Si(100)-(2×1):H with one H bonded to each Si of every dimer, gain peak (mostly the antisymmetric B-H stretch of BH2 bonded to B) in the infrared difference spectrum (after less before, reacting groups only, field normal to the surface, 20 cm-1 line width) of the step Si-H* + B2H6 → Si-B2H5* + H2, 1.2 nm² supercell / r2SCAN+rVV10 (remark: not checked against measurements; the product may have lower forms) / IR intensity increase ΔI per cell, as one line of the same peak height: 49 km/mol
α-cristobalite SiO₂(101) with a single-silanol density of 4.9 nm⁻², gain peak (mostly the C-C stretch of CH bonded to two C and Hf) in the infrared difference spectrum (after less before, reacting groups only, field normal to the surface, 20 cm-1 line width) of the step O-H* + HfCp2Me2 → O-Hf(C5H5)2Me* + CH4, 1.6 nm² supercell / r2SCAN+rVV10 (remark: not checked against measurements; the product may have lower forms) / IR intensity increase ΔI per cell, as one line of the same peak height: 1.3 km/mol
surface-hydroxylated α-Al₂O₃(0001) with bridge-bonded OH at an areal density of 15.3 nm⁻², gain peak (mostly the antisymmetric deformation of CH3 bonded to C) in the infrared difference spectrum (after less before, reacting groups only, field normal to the surface, 20 cm-1 line width) of the step Ru(dmbd)(CO)3 → Ru(dmbd)(CO)2* + CO (dmbd = 2,3-dimethylbutadiene), 1.4 nm² supercell / r2SCAN+rVV10 (remark: not checked against measurements; the product may have lower forms) / IR intensity increase ΔI per cell, as one line of the same peak height: 12 km/mol
bare Al(111), gain peak (mostly the rock of CH3 bonded to N; the highest in wavenumber of 3 such) in the infrared difference spectrum (after less before, reacting groups only, field normal to the surface, 20 cm-1 line width) of the step Hf(NMe2)4 → Hf(NMe2)3* + NMe2*, 1.1 nm² cell / r2SCAN+rVV10 (remark: not checked against measurements; the product may have lower forms) / IR intensity increase ΔI per cell, as one line of the same peak height: 10 km/mol
otherwise Cl-covered Ge(001)-2×1, gain peak (mostly the Ge-H stretch of GeH bonded to three Ge) in the infrared difference spectrum (after less before, reacting groups only, field normal to the surface, 20 cm-1 line width) of the step SiH4(g) → SiH3* + H* (at the two atoms of one dimer (bare Ge and bare Ge)), 2.6 nm² cell / r2SCAN+rVV10 (remark: not checked against measurements; the product may have lower forms) / IR intensity increase ΔI per cell, as one line of the same peak height: 5.0 km/mol
amorphous InGaZnO4 with 6.9 OH per nm², gain peak (mostly the Si-H stretch of SiH3 bonded to O; the 3rd highest in wavenumber of 3 such) in the infrared difference spectrum (after less before, reacting groups only, field normal to the surface, 20 cm-1 line width) of the step O-H* + SiH3(NiPr2) → O-SiH3* + HNiPr2, 1.2 nm² cell / r2SCAN+rVV10 (remark: not checked against measurements; one small patch, and a learned potential made the glass; the product may have lower forms) / IR intensity increase ΔI per cell, as one line of the same peak height: 1.9 km/mol
Ru(0001) with no preadsorbed species, gain peak (mostly the C-O stretch of CO bonded to Ni) in the infrared difference spectrum (after less before, reacting groups only, field normal to the surface, 20 cm-1 line width) of the step Ni(CO)4 → Ni(CO)3* + CO*, 1.0 nm² supercell / r2SCAN+rVV10 (remark: not checked against measurements; the product may have lower forms) / IR intensity increase ΔI per cell, as one line of the same peak height: 350 km/mol
bare anatase TiO₂(101) surface, gain peak (mostly the Mo-O stretch of O bonded to Mo) in the infrared difference spectrum (after less before, reacting groups only, field normal to the surface, 20 cm-1 line width) of the step MoO2Cl* → MoO2* + Cl* (earlier: MoO2Cl2 dissociates at its bond to Cl), 1.2 nm² supercell / r2SCAN+rVV10 (remark: not checked against measurements; the product may have lower forms) / IR intensity increase ΔI per cell, as one line of the same peak height: 31 km/mol